Simulation summary

Calculations on Fe2Ho3Ni (space group P-3m1) with PBE yield an E_f of -0.02 eV/atom.
With PBE+D3, we obtain for CsCl-type LaAg (space group Pm-3m) an E_f of -0.31 eV/atom.